Computed values

Calculations on Fm-3m Co2MnSn(111) on Fm-3m AcH2(111) with r²SCAN+rVV10 yield an ideal work of separation of 2.49 J/m^2, a d_min (film–substrate) of 1.85 Å and a Φ(Co2MnSn) − Φ(AcH2) of 1.82 eV.

Calculations on a Sr(10-11) [P63/mmc]/FeSe2(101) [Pnnm] junction with r²SCAN+rVV10 (remark: this method failed a lab check: work of separation) yield an ideal work of separation of 3.62 J/m^2.

With r²SCAN+rVV10, we obtain for Pna21 MgSiN2(010) on I41/a CaMoO4(001) an ideal work of separation of 2.21 J/m^2, a d_min (film–substrate) of 1.68 Å and an interface dipole barrier of -0.63 eV.

With r²SCAN+rVV10, we obtain for Ru(0001) on LaGaO3(120) (orthorhombic perovskite structure) (remark: the interface didn't stay intact; this method failed a lab check: a work of adhesion's change between two substrates) an ideal work of separation of 1.60 J/m^2, an adhesion work (no more than twice the surface energy of the metal) of 1.60 J/m^2 and a wetting angle of 120 degrees.

With r²SCAN+rVV10, we obtain for R-3m KNdS2(10-14) on P21/c As2Se3(010) an ideal work of separation of 0.40 J/m^2, a d_min (film–substrate) of 3.11 Å and an interface dipole barrier of -0.55 eV.

Calculations on a C(100) [Fd-3m]/Zr3GeO8(001) [I-42m] junction with r²SCAN+rVV10 yield an ideal work of separation of 3.06 J/m^2, a d_min (film–substrate) of 1.39 Å and an interface dipole barrier of 0.87 eV.

Calculations on a LaGa2(10-12) [P6/mmm]/NdSe2(100) [P21/c] junction with r²SCAN+rVV10 (remark: this method failed a lab check: work of separation) yield an ideal work of separation of 1.22 J/m^2.

With r²SCAN+rVV10, we obtain for Fm-3m Cs2SnCl6(110) on F-43m InAs(110) an ideal work of separation of 0.14 J/m^2, a d_min (film–substrate) of 3.16 Å and an interface dipole barrier of -0.09 eV.

With r²SCAN+rVV10, we obtain for a CuAl(11-2) [C2/m]/ZnCN2(110) [I-42d] junction (remark: this method failed a lab check: work of separation) an ideal work of separation of 1.06 J/m^2.

With r²SCAN+rVV10, we obtain for a Ru4Si3(010) [Pnma]/NiGe(001) [Pnma] junction an ideal work of separation of 2.99 J/m^2, a d_min (film–substrate) of 2.30 Å and a Φ(Ru4Si3) − Φ(NiGe) of 0.32 eV.

Calculations on a MoS2(0001) [R3m]/BaF2(111) [Fm-3m] junction with r²SCAN+rVV10 yield an ideal work of separation of 0.26 J/m^2, a d_min (film–substrate) of 2.93 Å and an interface dipole barrier of 0.11 eV.

Calculations on a Rh2S3(100) [Pbcn]/ThOTe(001) [P4/nmm] junction with r²SCAN+rVV10 yield an ideal work of separation of 0.91 J/m^2, a d_min (film–substrate) of 2.65 Å and an interface dipole barrier of 0.57 eV.